Computed values

compound  symmetry  system  method  remark  result
adsorbed HCOO on the (100) surface of iridium  -  cell cross-section 1.19 nm^2  rev-vdW-DF2  at best metastable in rev-vdW-DF2; a forced packing, past saturation  work function at a coverage of 11.8 per nm² 7.88 eV; mean net charge per adsorbate from Bader analysis, coverage 11.8 per nm² -0.40 e
initially bare CoSi2(111), ending in a Si-Co-Si trilayer, after adsorbing 16.4 O per nm²  -  1.10 nm² cell  rev-vdW-DF2//r2SCAN+rVV10  a rebuilt layer, which a real surface needn't reach; the slab may be too thin  vacuum level relative to the Fermi level 5.46 eV; modification-induced work function change, ΔΦ 0.16 eV
OsSi  Pm-3m  free-standing 0.94 nm diameter [111] nanowire, 28 atoms per unit cell, composition Os14Si14  DFT-r2SCAN  this method missed its lab check on elements' work functions  workfunction ϕ 4.92 eV
NH2 overlayer on Al-terminated D023-ZrAl3(110)  -  cell cross-section 1.47 nm^2  rev-vdW-DF2  -  work function at a coverage of 6.1 per nm² 2.36 eV
Si2Ti  Cmcm  free-standing 0.78 nm diameter [001] nanowire, 12 atoms per unit cell, composition Ti4Si8  PBEsol on rescaled r2SCAN geometries  this method missed its lab check on elements' work functions  workfunction ϕ 4.05 eV
Os2Al3  I4/mmm  free-standing 2.2 nm thick (110) film, 10 atomic layers  DFT-r2SCAN  this method missed its lab check on elements' work functions  workfunction ϕ 4.86 eV
O-adsorbed Pd(111) (θ = 7.6 O/nm², initially adsorbate-free surface)  -  0.79 nm^2 surface supercell  RPBE//r2SCAN+rVV10  a rebuilt layer, which a real surface needn't reach; its electronic state is in doubt; r2SCAN+rVV10 missed its lab check on level shifts; r2SCAN+rVV10's magnetism here may be an artefact  vacuum level relative to the Fermi level 5.75 eV; modification-induced work function change, ΔΦ 0.72 eV